First-principles data

Formula & Space group & Case & Method & Remark & Result \\
\hline
C$_6$H$_6$IP & P2$_1$/m, no. 11 & at 2 GPa & HSE06+D3 & - & longest P–neighbour distance in the first coordination sphere 1.721 angstrom; volumetric change -17.40 % \\
SrGeP2O8 & C2/m & +1.2% biaxial strain in the (001) plane & DFT-r2SCAN & - & longest P–neighbour distance in the first coordination sphere 1.562 angstrom; lattice strain Δd/d$_0$ of the (001) planes -0.656 % \\
AsGa$_5$N$_2$P$_2$ & Imm2, no. 44 & -2% uniaxial strain along [010] & DFT-r2SCAN & - & longest P–neighbour distance in the first coordination sphere 2.311 angstrom; average Poisson strain 0.530 % \\
AsGa$_4$In$_3$P$_6$ & Cm, no. 8 & -0.75% biaxial strain in the (100) plane & DFT-r2SCAN & - & longest P–neighbour distance in the first coordination sphere 2.544 angstrom; lattice strain Δd/d$_0$ of the (100) planes 0.481 % \\
C$_{16}$H$_{24}$B$_2$P$_2$ & P$\bar{1}$, no. 2 & at 1 GPa & r2SCAN+D3(BJ) & - & longest P–neighbour distance in the first coordination sphere 1.892 angstrom; volumetric change -6.669 % \\
In3GaP3Sb & Cm & -1.5% uniaxial strain along [010] & DFT-r2SCAN & - & longest P–neighbour distance in the first coordination sphere 2.647 angstrom; average Poisson strain 0.379 % \\
ordered Ta$_{0.25}$Nb$_{0.75}$As$_{0.5}$P$_{0.5}$ & Cm, no. 8 & +2.25% biaxial strain in the (001) plane & DFT-r2SCAN & - & longest P–neighbour distance in the first coordination sphere 2.598 angstrom; lattice strain Δd/d$_0$ of the (001) planes -1.798 % \\
Ag$_3$P$_{11}$ & Cm, no. 8 & -1% biaxial strain in the (100) plane & DFT-r2SCAN & doubtful: the result may have an error that comes from the set-up or the analysis & longest P–neighbour distance in the first coordination sphere 2.552 angstrom \\
AgPS & Pnma, no. 62 & - & DFT-HSE06 & - & longest P–neighbour distance in the first coordination sphere 2.443 angstrom \\
Al$_3$As$_3$Ga$_3$PSb$_2$ & Cm, no. 8 & -3% uniaxial strain along [100] & DFT-HSE06 & - & longest P–neighbour distance in the first coordination sphere 2.434 angstrom; average Poisson strain 0.736 % \\
As$_2$In$_3$P & Imm2, no. 44 & +0.8% biaxial strain in the (001) plane & DFT-r2SCAN & - & longest P–neighbour distance in the first coordination sphere 2.585 angstrom; lattice strain Δd/d$_0$ of the (001) planes -0.876 % \\
ordered In$_{0.125}$Al$_{0.875}$As$_{0.875}$P$_{0.125}$ & Cm, no. 8 & +1.5% biaxial strain in the (100) plane & DFT-r2SCAN & - & longest P–neighbour distance in the first coordination sphere 2.561 angstrom; lattice strain Δd/d$_0$ of the (100) planes -0.729 % \\
ordered In$_{0.5}$GaAl$_{0.5}$PN & P2, no. 3 & +1% uniaxial strain along [010] & DFT-r2SCAN & - & longest P–neighbour distance in the first coordination sphere 2.433 angstrom; average Poisson strain -0.337 % \\
CaP$_2$SrZn & Cmc2$_1$, no. 36 & -1% biaxial strain in the (001) plane & DFT-HSE06 & - & longest P–neighbour distance in the first coordination sphere 3.112 angstrom; lattice strain Δd/d$_0$ of the (001) planes 1.078 % \\
LiMoPO & Pmma & -2.4% biaxial strain in the (100) plane & DFT-r2SCAN & - & longest P–neighbour distance in the first coordination sphere 2.494 angstrom; lattice strain Δd/d$_0$ of the (100) planes 1.262 % \\
GaIn$_5$P$_4$Sb$_2$ & Pmm2, no. 25 & +0.8% biaxial strain in the (010) plane & DFT-r2SCAN & - & longest P–neighbour distance in the first coordination sphere 2.596 angstrom; lattice strain Δd/d$_0$ of the (010) planes -0.505 % \\
ordered In$_{0.4}$Ga$_{0.6}$P$_{0.8}$Sb$_{0.2}$ & Cm, no. 8 & -2.4% uniaxial strain along [010] & DFT-r2SCAN & - & longest P–neighbour distance in the first coordination sphere 2.562 angstrom; average Poisson strain 0.572 % \\
CrPRu & Pnma, no. 62 & at 2.5 GPa & DFT-r2SCAN & - & longest P–neighbour distance in the first coordination sphere 2.653 angstrom; volumetric change -1.299 % \\
ScPS4 & P-1 & -0.75% biaxial strain in the (001) plane & r2SCAN+D3(BJ) & - & longest P–neighbour distance in the first coordination sphere 2.051 angstrom; lattice strain Δd/d$_0$ of the (001) planes 0.538 % \\
F$_3$P & Ama2, no. 40 & +0.75% biaxial strain in the (100) plane & HSE06+D3 & - & longest P–neighbour distance in the first coordination sphere 1.578 angstrom; lattice strain Δd/d$_0$ of the (100) planes -0.438 % \\